| compound | symmetry | functional | remark | result |
|---|---|---|---|---|
| Sc6SiS4 | C2/m | r2SCAN | - | mean surface energy of the equilibrium shape 0.763 J/m²; share of the equilibrium shape on its main form of face 66 %; flatness of the equilibrium shape 1.04; elongation of the equilibrium shape 1.01; sphericity of the equilibrium shape 0.81; formation energy of a 5 nm particle -1.556 eV per atom |
| VFe | Fd-3m | r2SCAN | - | mean surface energy of the equilibrium shape 2.844 J/m²; share of the equilibrium shape on its main form of face 33 %; flatness of the equilibrium shape 1; elongation of the equilibrium shape 1; sphericity of the equilibrium shape 0.98; formation energy of a 5 nm particle 0.194 eV per atom |
| ZrMnFe | Cmcm | r2SCAN | - | mean surface energy of the equilibrium shape 2.052 J/m²; flatness of the equilibrium shape 1.03; elongation of the equilibrium shape 1.05; sphericity of the equilibrium shape 0.96; formation energy of a 5 nm particle 0.123 eV per atom |
| ordered Sn0.5Si0.5O2 | Cmcm | r2SCAN | with most of the surface rearranged | mean surface energy of the equilibrium shape 1.14 J/m²; share of the equilibrium shape on its main form of face 32 %; flatness of the equilibrium shape 1.08; elongation of the equilibrium shape 1.38; sphericity of the equilibrium shape 0.924; formation energy of a 5 nm particle -2.219 eV per atom |